half-Heusler BiCoHf in F-43m was studied in DFT-r2SCAN, where its effective LO phonon energy ħω_LO equals 33 meV. Rb2Te2 in P-62m was studied in r2SCAN+rVV10 and r2SCAN, where its effective LO phonon energy ħω_LO equals 12 meV. Bi4Se3Te3 in R3m was studied in r2SCAN+rVV10 and r2SCAN, where its effective LO phonon energy ħω_LO equals 17 meV. Al2H3O9P3 in P63/m was studied in DFT-r2SCAN, where its effective LO phonon energy ħω_LO equals 89 meV. BaS3Sn2 in P21/m was studied in r2SCAN+rVV10 and r2SCAN, where its effective LO phonon energy ħω_LO equals 26 meV. Within DFT-r2SCAN, CaLa2SnO6 in R-3 is found to have an effective LO phonon energy ħω_LO of 55 meV. As2Be2Mg in P-3m1 was studied in DFT-r2SCAN, where its effective LO phonon energy ħω_LO equals 41 meV. Within r2SCAN+rVV10 and r2SCAN, Sr3SiO in Pnma is found to have an effective LO phonon energy ħω_LO of 32 meV.